DFT results

When CaZn2Al2 in P4/nmm is calculated with PET-OMat-S (machine-learned potential), the lowest q = 0 optical phonon frequency ν_opt (minus sign if imaginary) is 66.17 cm^-1.

We ran HSE06 on a neutral Ga-on-Bi antisite in Ca2GaBi4 in I4/mmm (28-atom cell, from the pure elements) (remark: doubtful: it includes the strain energy of another functional's geometry) and found that its formation energy is 0.63 eV.

When Pt substituting for Co in Ru3CoRh2Al6 in Cmmm (1 in 4) is calculated with HSE06, the energy of substitution is -2.13 eV.

When an atomically thin sheet of Hf2PSe2 in R-3m (1 layer) is calculated with r²SCAN (remark: doubtful: it includes the strain energy of another functional's geometry), the heat of formation is -1.49 eV per atom.

We ran HSE06 on a neutral Cd vacancy in CdI3 in C2 (32-atom cell) and found that its theoretical largest energy gap near the Fermi level is 1.526 eV and its theoretical HOMO-LUMO gap is 1.526 eV.

We ran r²SCAN on the neutral Zn self-interstitial in Ba3ZnO4 in R-3c (32-atom cell) and found that its maximum host-atom displacement is 0.450 Å.

We ran r2SCAN+D3(BJ) on an atomically thin sheet of ScCl in R-3m (2 layers) and found that its theoretical electronic band gap is 0.00 eV.

We ran WC on the (10-10) surface of ScAu5 in P-62m (8.6 Å film) (remark: doubtful: it includes the strain energy of another functional's geometry) and found that its specific surface energy is 1.46 J/m².

We ran GGA-PBEsol on Na3HF2 in P-3m1 and found that its volume per atom is 12.8 A^3/atom.

We ran GGA-PBEsol on SrAgAl2Si in Imm2 and found that its lowest q = 0 optical phonon frequency ν_opt (minus sign if imaginary) is 80.26 cm^-1.

When a neutral K vacancy in KInH in R-3m (24-atom cell) is calculated with GGA-PBEsol (remark: doubtful: the moment doesn't fit the electron count, so bands are partly filled on this k-mesh), the M_tot per cell is 0.555 Bohr magnetons and the maximum site-projected spin moment is 0.040 Bohr magnetons.

We ran HSE06 on Mg2InSbO6 in R3 and found that its lattice parameter a is 5.239 Å and its c-axis length is 14.09 Å.

When a substitutional Ti impurity at the Y site in Y2Pt2Pd4B in I4/mmm (25% Ti) is calculated with HSE06, the density of states within about 0.4 eV of the Fermi energy is 0.275 states/eV per atom, the spin polarization near the Fermi level is 9.53 %, the M_tot per cell is 2.048 Bohr magnetons and the maximum site-projected spin moment is 1.381 Bohr magnetons.

We ran GGA-PBEsol on MgTi2Ga2 in P4/mbm and found that its volume per atom is 16.5 A^3/atom.

We ran LDA on FeGa2Al6 (10-10) in P-62m (6.1 Å film) and found that its magnetization M is 0.08 μB/atom.

We ran LDA on a neutral Ni-on-Mg antisite defect in Mg2Ni3B in R-3m (24-atom cell, from the pure elements) (remark: doubtful: it includes the strain energy of another functional's geometry) and found that its formation energy is 0.80 eV.

When the (100) surface of SrCaHgP2 in Cmc21 (8.5 Å film) is calculated with sX-LDA, the ionization potential is 4.24 eV.

When the neutral Li interstitial in Ca6GeO8 in Fm-3m (30-atom cell) is calculated with AM05 (remark: doubtful: the run may have ended in a false, metastable or unconverged electronic or spin state), the M_tot per cell is 0.000 Bohr magnetons and the maximum site-projected spin moment is 0.000 Bohr magnetons.

When MgHg2S3 in Cmc21 is calculated with r²SCAN, the direction-averaged hole mass mh (harmonic mean) is 0.396 m₀.

We ran r²SCAN on a substitutional Ni impurity at the Ir site in Hf2MnIr in P4/mmm (1 in 8) and found that its density of states within about 0.4 eV of the Fermi energy is 0.381 states/eV per atom.

When HfZrCoAs in P2_1/m is calculated with PET-OMat-S (machine-learned potential), the heat of formation is -0.79 eV per atom.

When Sn4Ge3C in Cm is calculated with r²SCAN, the volume per atom is 25.2 A^3/atom.

When the (10-10) surface of IrNi5 in P-62m (3.8 Å film) is calculated with HSE03, the theoretical electronic band gap is 0.00 eV.

We ran GGA-PBEsol on a substitutional Ag impurity at the Zn site (6-fold site) in tetragonal Zn2TiO4 (1 in 8) (remark: doubtful: the moment doesn't fit the electron count, so bands are partly filled on this k-mesh) and found that its M_tot per cell is 0.616 Bohr magnetons and its maximum site-projected spin moment is 0.262 Bohr magnetons.

When an atomically thin sheet of Pt2S3Se in Cm (1 layer) is calculated with optB88-vdW (remark: doubtful), the ionization potential is 6.46 eV.

We ran HSE06 on Te substituting for Br in Li4CuNBr2 in Immm (1 in 10) and found that its theoretical largest energy gap near the Fermi level is 2.298 eV, its theoretical HOMO-LUMO gap is 0.000 eV, its M_tot per cell is 1 Bohr magnetons and its maximum site-projected spin moment is 0.122 Bohr magnetons.

When Ge (100) in P4_32_12 (8.9 Å film, hydrogen-capped) is calculated with optB88-vdW, the ionization potential is 5.11 eV.

We ran r2SCAN+rVV10 on In3Bi2SbS6 in Cm and found that its density ρ is 5.588 g/cc, its average nearest-neighbor distance is 2.704 Å, its lattice parameter a is 7.003 Å, its lattice constant b is 12.18 Å, its c-axis length is 7.864 Å and its cell angle beta (conventional cell) is 107.5 degrees.

When a substitutional Y impurity at the Nb site in Nb2AlC MAX phase (1 in 16) is calculated with HSE06, the energy of substitution is 1.10 eV.

When Ta5WRu4 (110) in P4/mmm (9.0 Å film) is calculated with r2SCAN+SOC (remark: doubtful: it includes the strain energy of another functional's geometry), the specific surface energy is 2.39 J/m².

We ran r²SCAN on Ag5Sn in R32 and found that its heat of formation is 0.01 eV per atom.

When a neutral Ta vacancy (next to 4 Mo and 4 W) in Ta4WMo3 in Pmmm (32-atom cell) is calculated with r2SCAN+SOC, the density of states within about 0.4 eV of the Fermi energy is 0.784 states/eV per atom.